Calculations on Mg$_2$Pd$_5$Sb (Pbam) with DFT-r2SCAN yield a ρλ product along the least favorable axis of 23.4 ×10⁻¹⁶ Ω m².
With DFT-r2SCAN, we obtain for Ni$_2$HfGe (P6$_3$/mmc) an interband part of Im ε(ω) at a photon energy of 0.5 eV of 3.4, an interband part of Im ε(ω) at a photon energy of 0.75 eV of 15, an interband part of Im ε(ω) at a photon energy of 1 eV of 39, an interband part of Im ε(ω) at a photon energy of 1.25 eV of 30, an interband part of Im ε(ω) at a photon energy of 1.5 eV of 16 and an interband part of Im ε(ω) at a photon energy of 2 eV of 15.
Calculations on LaTiF$_6$ (Immm) with r²SCAN+U shifted to the HSE06 gap yield a RI (long-wavelength limit) of 1.42, an optical dielectric constant of 2.02, a refractive index at a wavelength of 589 nm of 1.43, a long-wavelength Δn of 0.004, a 589 nm birefringence of 0.006 and a V-number of 51.
Calculations on Ti$_8$PtAg$_3$ (P4/mmm) with DFT-r2SCAN yield a Ti 3d PDOS per atom integrated over occupied states of 2.9, an occupied Ti 3d band center relative to the Fermi level of -1.44 eV, a Pt 5d PDOS per atom integrated over occupied states of 8.9, an occupied Pt 5d band center relative to the Fermi level of -4.36 eV, an Ag 4d PDOS per atom integrated over occupied states of 9.7 and an occupied Ag 4d band center relative to the Fermi level of -5.42 eV.
With DFT-r2SCAN, we obtain for MnFeAlB$_2$ (Amm2) a volume of 9 Å³/atom.
Calculations on MgAl$_2$O$_4$ (R3m) with DFT-r2SCAN yield an electron DOS effective mass of 0.48 m₀, a CB effective density of states at 300 K of 8.4e+18 per cm³, an energy separation to the next conduction band of 0.53 eV, a hole effective mass of 6.9 m₀, a m$_{dh}$* of 12 m₀ and a valence band effective density of states N$_v$ at 300 K of 1e+21 per cm³.
Calculations on Cu$_3$TeS (P2$_1$/m) with r²SCAN+rVV10 yield a S 3p PDOS per atom integrated over occupied states of 4.9 and an occupied S 3p band center relative to the Fermi level of -4.01 eV.
With DFT-r2SCAN, we obtain for ScCo4P2 (P42/mnm) a fractional change in magnetic moment per fractional change in volume of 2.42 and an inverse volume compressibility of 189 GPa.
With r²SCAN+SOC, we obtain for KSrAsCl$_6$ (P312) a SOC-induced valence-band spin splitting of 0.00 meV and a conduction-band spin splitting of 180 meV.
Calculations on Hf$_5$TiIn$_6$ (Immm) with DFT-r2SCAN yield a net spin moment of 0.0 μB/atom.
Calculations on FrSbO$_3$ (R-3) with r²SCAN+rVV10 yield an electron DOS effective mass of 0.36 m₀, a CB effective density of states at 300 K of 5.4e+18 per cm³, an energy separation to the next conduction band of 2.04 eV, a hole effective mass of 6.2 m₀, a m$_{dh}$* of 19 m₀ and a valence band effective density of states N$_v$ at 300 K of 2.1e+21 per cm³.
With DFT-r2SCAN, we obtain for Y$_6$RhO$_{12}$ (R-3) a C$_{11}$ of 240 GPa, a C$_{12}$ of 126 GPa, a C$_{13}$ of 98.7 GPa, a C$_{33}$ of 254 GPa, a C$_{44}$ of 74.7 GPa and a C$_{14}$ of -5.9 GPa.
Calculations on SnSO4 (P21/c) with r²SCAN shifted to the HSE06 gap yield a direct-transition absorption onset at α = 1 × 10⁴ cm⁻¹ of 5.64 eV, a calculated onset–gap separation (E$_{onset}$ − E$_{gap}$) of 0.14 eV, a direct-transition absorption onset at α = 10 × 10⁴ cm⁻¹ of 5.79 eV, a coefficient of direct absorption for 589 nm light of 0.00 per μm and a theoretical maximum power conversion efficiency of a 0.5 μm thick solar cell from direct absorption of 0.0 %.
With r²SCAN+rVV10 shifted to the HSE06 gap, we obtain for C$_{12}$H$_{14}$N$_2$O$_3$S$_3$ (P-1) a RI (long-wavelength limit) of 1.84, an optical dielectric constant of 3.37, a refractive index at a wavelength of 589 nm of 1.90, a long-wavelength Δn of 0.398, a 589 nm birefringence of 0.491 and a V-number of 16.
With DFT-r2SCAN, we obtain for Ba$_2$RhPt$_3$Ga$_4$ (P-4m2) a Ga 4s PDOS per atom integrated over occupied states of 1.4, an occupied Ga 4s band center relative to the Fermi level of -6.45 eV, a Ga 4p PDOS per atom integrated over occupied states of 2.2 and an occupied Ga 4p band center relative to the Fermi level of -3.27 eV.
With DFT-r2SCAN, we obtain for ScCo2Al (P4/mmm) an unscreened Drude plasma energy of 3.46 eV, a minimum principal-axis bare plasma energy ħω_p,min of 3.23 eV, a position of the lowest plasmon resonance of 15.32 eV, a solar absorptivity of the opaque material of 50 %, a daylight transmission at 10 nm thickness of 21 % and a bandwidth of hyperbolic dispersion of 0.00 eV.